Calculated properties

Calculations on a 2D sheet of cupric oxide (CuO) (uniaxial strain of +1.2% in the sheet plane, transverse to the shortest primitive vector) with revPBE yield a WF of 4.66 eV.
With PBEsol, we obtain for a 2D sheet of VCrF6 a WF of 6.02 eV.
Calculations on a sheet of TaS2 with PBE yield a WF of 5.06 eV.
With PBEsol, we obtain for a 2D sheet of HfSnS2Se2 a WF of 5.87 eV.
With WC, we obtain for a 2D sheet of FePTe3 (uniaxial strain of +4% in the sheet plane, transverse to the shortest primitive vector, no Poisson relaxation) a WF of 4.73 eV.
Calculations on a sheet of Ti2Te3S with PBE (remark: doubtful) yield a WF of 4.98 eV.
Calculations on a 2D sheet of LiFeI4 with LDA yield a WF of 5.72 eV.
With WC, we obtain for a 2D sheet of PbSnNF (biaxial in-plane strain ε = -2.4%) (remark: doubtful: it relaxed to a cell whose proportions differ from the given one's by over 8%) a WF of 4.95 eV.
Calculations on a 2D sheet of tungsten disulfide (WS2) (uniaxial strain of -1.5% in the sheet plane, transverse to the shortest primitive vector) with PBEsol yield a WF of 5.70 eV.
Calculations on a 2D sheet of ZrSnSe4 with PBE+rVV10L yield a WF of 5.89 eV.
Calculations on a sheet of In6GeSSe4 with PBE+D3(BJ) (remark: doubtful) yield a WF of 4.40 eV.
With PBEsol, we obtain for a sheet of NiSe (+1% biaxial strain in its plane) a WF of 4.56 eV.